With r2SCAN+rVV10 shifted to the HSE06 gap, we obtain for ordered TlI₀.₆Br₀.₄ [C2/m] a theoretical absorption onset relative to the band gap of 0.09 eV, an E_onset (direct absorption, α = 10/μm) of 3.50 eV, a coefficient of direct absorption for 589 nm light of 0.00 per μm and a maximum theoretical PV efficiency for a 0.5-micrometer-thick absorber (direct absorption only) of 8.6 %.
Calculations on Fe₁₀OF₁₉ [Amm2] with r2SCAN+U shifted to the HSE06 gap yield a theoretical absorption onset relative to the band gap of 1.50 eV, an E_onset (direct absorption, α = 10/μm) of 3.36 eV, a coefficient of direct absorption for 589 nm light of 0.00 per μm and a maximum theoretical PV efficiency for a 0.5-micrometer-thick absorber (direct absorption only) of 3.4 %.
Calculations on Ge₂As₂Se₅ [P3̄m1] with r2SCAN+rVV10 shifted to the HSE06 gap yield a theoretical absorption onset relative to the band gap of 0.01 eV, an E_onset (direct absorption, α = 10/μm) of 0.87 eV, a coefficient of direct absorption for 589 nm light of 100 per μm and a maximum theoretical PV efficiency for a 0.5-micrometer-thick absorber (direct absorption only) of 24.4 %.
With r2SCAN+U shifted to the HSE06 gap, we obtain for Cd₆FeO₈ [I4/mmm] a theoretical absorption onset relative to the band gap of 0.16 eV, an E_onset (direct absorption, α = 10/μm) of 3.04 eV, a coefficient of direct absorption for 589 nm light of 2.2 per μm and a maximum theoretical PV efficiency for a 0.5-micrometer-thick absorber (direct absorption only) of 27.5 %.